First-principles data

r2SCAN+rVV10//rev-vdW-DF2 gives the elementary step cyclo-C6* → open-chain C6* over Ru(10-15) (chain-C6: a chain of bare carbon atoms, ring-C6: a ring of bare carbon atoms) (remark: not checked against measurements) a reaction energy E_rxn, non-interacting separate adsorbates of -1.86 eV.
rev-vdW-DF2//r2SCAN+rVV10 gives the reaction O-H* + HfCl4 → O-HfCl3* + HCl on amorphous InGaZnO4 surface with an OH density of 6.9 nm⁻² (surface cell area 1.16 nm²) (remark: not checked against measurements; one patch of a glass that a learned potential made; the slab has a lower form) a reaction energy from the separated reactants to the adsorbed products of -1.58 eV, a reaction energy from the separated reactants to the separated products of -1.16 eV and a product desorption energy of 0.42 eV.
HSE06-D3(BJ)//r2SCAN+rVV10 gives the reaction O-Mo(NMe2)3* → O-MoH(NMe2)2* + MeN=CH2 (β-hydride elimination; following O-H* + Mo(NMe2)4 → O-Mo(NMe2)3* + HNMe2; the grafted Mo is bonded to one O of the surface) on α-cristobalite SiO2(101) with 4.9 single Si-OH groups per nm² (1.63 nm² supercell) (remark: not checked against measurements) a reaction energy ΔE before by-product desorption, products adsorbed of 0.94 eV.
RPBE//rev-vdW-DF2 gives AlH3F* → AlH2F* + H* on the Al-terminated Al3Ta(110) surface (remark: this method puts whole depositions too far uphill) a reaction energy E_rxn, non-interacting separate adsorbates of 0.04 eV.
rev-vdW-DF2//r2SCAN+rVV10 predicts that the reaction W(CO)6 → W(CO)5* + CO on amorphous Al2O3 surface with an OH density of 7.2 nm⁻² (surface cell area 1.11 nm²) (remark: not checked against measurements; one patch of a glass that a learned potential made; other bonds change too; the slab has a lower form) has a reaction energy from the separated reactants to the adsorbed products of 0.10 eV, a reaction energy from the separated reactants to the separated products of 0.28 eV and a product desorption energy of 0.18 eV.
RPBE//r2SCAN+rVV10 gives the reaction SiH2* → SiH* + H* (decomposition of an adsorbed fragment; the group's H moves to a surface Ge atom that is bonded to its site) bridging neighbouring atoms of two dimers in one row (Ge and Ge) on otherwise clean Si(001)-2×1, with its top layer of Ge (2.36 nm² cell) (remark: not checked against measurements; the reference surface relaxed to a lower form) a net energy change on reaction, ΔE of 0.45 eV and an E_rxn to the product, at the best site located of -0.14 eV.
RPBE//rev-vdW-DF2 gives SiH2CH3(ads) → CH3(ads) + SiH2(ads) on Mo5Si3(110) with Si termination (remark: not checked against measurements) a reaction energy E_rxn, non-interacting separate adsorbates of 0.65 eV.
RPBE//rev-vdW-DF2 gives the loss of one H atom from adsorbed BH3 to the Ir(111) surface, leaving BH2* and H*, at a fluorine precoverage of 13.6 atoms per nm² (supercell area of 1.03 nm²) (remark: not checked against measurements) a reaction energy E_rxn, non-interacting separate adsorbates of -0.26 eV.
rev-vdW-DF2//r2SCAN+rVV10 predicts that the reaction [CH3O]* + Ru(EtCp)(dmpd) → dmpd* + [CH3O]Ru(EtCp) (Ru(EtCp)(dmpd) = (2,4-dimethylpentadienyl)(ethylcyclopentadienyl)ruthenium) at a full inhibitor layer of trimethoxy(propyl)silane (bound by Si(nPr)(OMe)3 → SiC5H13O2* + CH3O*; 1.7 per nm²), less one molecule per cell, on clean TiN (100) facet (surface cell area 1.78 nm²) (remark: not checked against measurements) has a reaction energy from the separated reactants to the separated products of 1.94 eV.
optB88-vdW//r2SCAN+rVV10 gives the reaction C3H7Cl2Si* + H* → C3H8 + Cl2Si* at a full inhibitor layer of trichloro(propyl)silane (bound by Si(nPr)Cl3 + H* → SiC3H7Cl2* + HCl; 2.5 per nm²) on amorphous HfO2 surface with an OH density of 6.7 nm⁻² (surface cell area 1.19 nm²) (remark: r2SCAN+rVV10 missed its lab check on layers' densities and losses; one patch of a glass that a learned potential made) a heat of reaction at the DFT energy level (ΔE), to adsorbed products of 0.08 eV, a reaction energy with products at infinite separation of 0.63 eV and a product desorption energy of 0.55 eV.
optB88-vdW//rev-vdW-DF2 gives the reaction AlCl* → Al* + Cl* on Cu(111) (remark: this method puts whole depositions too far uphill) a reaction energy E_rxn, non-interacting separate adsorbates of 0.90 eV.
rev-vdW-DF2 gives the reaction Al(CH3CH(CH2)CH3)3* + RhCl(PF3)2* → Al(CH3CH(CH2)CH3)3Cl* + Rh(PF3)2* on Al/Rh-terminated RhAl(110) (remark: this method puts whole depositions too far uphill) a reaction energy E_rxn, non-interacting separate adsorbates of -0.48 eV.